InGaS₃ in Cmc2₁, No. 36, Ga vacancy (V_Ga) / r2SCAN+rVV10 with HSE06 band edges (remark: further charges may be stable) / number of unpaired spins in charge state +3 0.00 / number of unpaired spins in charge state +1 0.00 / number of unpaired spins in charge state -1 0.00 / number of unpaired spins in charge state -2 1 / number of unpaired spins in charge state -3 0.00
ordered Zr₀.₅Ti₀.₅O₂ in P2/c, No. 13, Ti self-interstitial (Tiᵢ), in the growth regime where the defect forms most readily / r2SCAN with HSE06 band edges (remark: further charges may be stable) / defect formation energy of the +1 charge state for E_F at the valence band edge -0.72 eV
Mo₂MnGaN in P4/mmm, No. 123 / r2SCAN + SOC / μ_orb of Mn (spins ∥ c) 0.031 Bohr magnetons / orbital moment μ_L of Mo for spins parallel to the a axis -0.003 Bohr magnetons
PtCu₂Zn in P4/mmm, No. 123 / r²SCAN / main component V_zz of the EFG tensor at Pt -10.8 ×10²¹ V/m² / asymmetry parameter of the electric field gradient at Pt 0.00
MnPdSi in Pnma, No. 62 / r2SCAN + SOC / magnetocrystalline anisotropy energy per unit volume 0.25 MJ/m³ / magnetocrystalline energy 0.067 meV per magnetic atom / μ₀H_a 0.71 T / κ (magnetic hardness) 0.63 / upper limit of the energy product 160 kJ/m³
strontium yttrium ruthenate in P2₁/c, No. 14, neutral Ru vacancy (V_Ru), Ru-rich / r²SCAN / E_f (unrelaxed) 12.67 eV
Fe₂IrB in Cmcm, No. 63 / r2SCAN + SOC / μ_orb of Fe (spins ∥ c) 0.070 Bohr magnetons / μ_orb of Ir (spins ∥ c) 0.064 Bohr magnetons / Fe orbital moment for magnetization along the b axis 0.066 Bohr magnetons / Ir orbital moment for magnetization along the b axis 0.062 Bohr magnetons
Nb₃Mn₂Fe in P4/mmm, No. 123 / r2SCAN + SOC / orbital moment μ_L of Fe for spins parallel to the a axis 0.034 Bohr magnetons
Ti₂IrPd₅ in Pbam, No. 55 / r²SCAN / magnitude of C_Q(Ir) 225 MHz / highest Ir NQR frequency 114 MHz
ordered Ge₀.₂₅Si₀.₇₅ in P4̄m2, No. 115 / r²SCAN / refractive index for light polarized perpendicular to the c axis 3.516 / refractive index for polarisation parallel to the c-axis 3.516
Ba₂LaBiO₆ in C2/m, No. 12, W on the Bi site (W_Bi), in the growth regime where the defect forms most readily / r2SCAN with HSE06 band edges / formation energy for E_F in the middle of the band gap -0.37 eV
NaBr2Cl6 in C2/c / r2SCAN+rVV10 / smallest chlorine–chlorine separation d_min 2.01 angstrom / nearest-neighbour bond length d(Br–Cl) 2.27 angstrom / nearest-neighbour bond length d(Na–Cl) 2.76 angstrom
calcium thiocyanate in C2/c, No. 15, Eu on the Ca site (Eu_Ca), chemical potentials set by the host's decomposition products / r2SCAN with HSE06 band edges / formation energy for E_F in the middle of the band gap 0.07 eV
Hf₂Co₃Ga in P6₃/mmc, No. 194 / r²SCAN / velocity of the slowest spin waves 16 km s⁻¹
2H-barium nickelate in P6₃/mmc, No. 194, Ni self-interstitial (Niᵢ), in the growth regime where the defect forms most readily / r2SCAN with HSE06 band edges / formation energy for E_F in the middle of the band gap 0.89 eV
BaCoIrAs2 in I-4m2, 193Ir Mössbauer spectrum / r²SCAN / quadrupole splitting ΔE_Q of Ir 1.22 mm/s / main component V_zz of the EFG tensor at Ir 7.93 ×10²¹ V/m² / asymmetry parameter of the electric field gradient at Ir 0.01
Ba3CaBi2O9 in P-3m1, holes / HSE06 + SOC / 600 K Seebeck coefficient when doped to 1e+18 carriers per cubic centimeter 828 μV/K / 600 K Seebeck coefficient when doped to 1e+19 carriers per cubic centimeter 630 μV/K / 600 K Seebeck coefficient when doped to 1e+20 carriers per cubic centimeter 432 μV/K / 600 K Seebeck coefficient when doped to 1e+21 carriers per cubic centimeter 237 μV/K
Al0.1875Ga0.8125N/In0.1875Al0.8125N on GaN(0001) / HSE06 + SOC (remark: this method failed a lab check: barrier for holes) / VBO (Al₀.₁₈₇₅Ga₀.₈₁₂₅N relative to In₀.₁₈₇₅Al₀.₈₁₂₅N) 0.255 eV
Li4NiSbO6 in C2 / r2SCAN+U / E above hull 0.0 meV atom⁻¹
MnFe₃B₄ in Pmm2, No. 25 / r2SCAN + SOC / orbital moment μ_L of Mn for spins parallel to the a axis 0.014 Bohr magnetons / μ_orb of Mn (spins ∥ c) 0.015 Bohr magnetons
PtAl(111)/CaMg₂Sb₂(0001) stack / r2SCAN+rVV10 (remark: this method failed a lab check: work of separation) / work of separation W_sep 1.92 J m-2
La₂PuN₄ in Pbam, No. 55 / r2SCAN shifted to the HSE06 gap / real part of the complex refractive index at 589 nm 2.52
glassy Sb–Se–S (11 at.% Sb, 16 at.% Se and 73 at.% S) / r2SCAN with HSE06's shift / calculated E_g (Tauc) 2.082 eV / RI at 1550 nm 2.284
CaFeTi(PO4)3 in R3c, at 300 K / r2SCAN+U / frequency ω at which the normalized cumulative κ_L of 100 nm grains reaches 50% 82 cm-1 / frequency ω at which the normalized cumulative κ_L of 100 nm grains reaches 90% 285 cm-1
CoRu₃ in Pmmn, No. 59 / r2SCAN + SOC / orbital moment of Co with magnetisation in the [1 0.31 0] direction 0.070 Bohr magnetons / Co orbital magnetic moment (spin quantization axis along [1 2̄ 0]) 0.065 Bohr magnetons
PtCu₃Zn₄ in Pmma, No. 51 / r²SCAN / main component V_zz of the EFG tensor at Pt 7.77 ×10²¹ V/m² / asymmetry parameter of the electric field gradient at Pt 0.28
Na2Ba2UO2S4 in P-1, S on O's site, in the growth that favours it most / r2SCAN with HSE06 band edges / defect formation energy of the +2 charge state for E_F at the valence band edge 0.17 eV / defect formation energy of the +1 charge state for E_F at the valence band edge 0.65 eV / defect formation energy of the 0 charge state for E_F at the valence band edge 1.16 eV
Lu₃BC₃ in Cmcm, No. 63 / r2SCAN + SOC (remark: The undoped crystal's own electrons and holes change the coefficient by 10 μV/K or more up to 10²¹ per cm³ at 300 K, up to 10²¹ at 600 K and up to 10²¹ at 900 K, and the second set's often at heavier doping and lower temperature too. Those values, of which some even have their sign reversed, hang on the overlap, and on giving electrons and holes the same relaxation time. r2SCAN can close a real gap) / intrinsic Seebeck coefficient along the b axis at 300 K 8 μV/K
BaMoFeP₂ in I4̄m2, No. 119 / r2SCAN + SOC / μ_orb of Ba (spins ∥ c) -0.002 Bohr magnetons / μ_orb of Mo (spins ∥ c) 0.017 Bohr magnetons / μ_orb of Fe (spins ∥ c) 0.066 Bohr magnetons / orbital moment μ_L of Ba for spins parallel to the a axis -0.004 Bohr magnetons / orbital moment μ_L of Mo for spins parallel to the a axis 0.005 Bohr magnetons / orbital moment μ_L of Fe for spins parallel to the a axis 0.077 Bohr magnetons
RbOsOCl₄ in C2/m, No. 12 / r2SCAN+rVV10 shifted to the HSE06 gap / real part of the complex refractive index at 589 nm 3.38
La2VN3 in C2/c / r²SCAN / net magnetization 0.00 Bohr magnetons per atom
Mn2FeO4 in C2/c / r2SCAN+U / shear modulus of elasticity 56.6 GPa / E-modulus 152 GPa / Poisson's ratio σ 0.34 / density ρ 4.87 g/cm^3 / hydrostatic bulk modulus 163 GPa / elastic anisotropy index Aᵁ 0.77